DFT results

| Formula | Space group | Method | Result |
|---|---|---|---|
| Au5InY2 | #123 | DFT (r2SCAN) | B_0 106 GPa |
| Ba3H4O9Sn2 | #12 | r²SCAN+rVV10 | D_calc 6.27 g cm⁻³; formation energy ΔE_cp relative to the most competing phases 51 meV atom⁻¹; cohesive energy of the solid 4.81 eV/atom |
| AgFSSr | #129 | HSEsol | formation energy per atom -2.2 eV/atom |
| AgCu5I6 | P3m1 | r²SCAN+rVV10 | atomic volume 27 Å^3/atom |